DFT results

migration of Hf atoms through the bulk iridium lattice / PBEsol (remark: the same calculation in r2SCAN missed its lab check) / energy of substitutional Hf above the most favourable Hf configuration there 0.00 eV / energy difference between the substitutional Hf–vacancy pair on Ir sites and the most stable state of Hf there 1.75 eV